Calculated properties

| Compound | Symmetry | Case | Method | Result |
|---|---|---|---|---|
| CaLaCuGa | - | film with its surfaces parallel to the (110) planes, film thickness ~10 Å | r²SCAN | E_vac − EF 3.0 eV |
| NiAu | P4/nmm | - | HSE06 | magnetization M 0.4 μB per atom |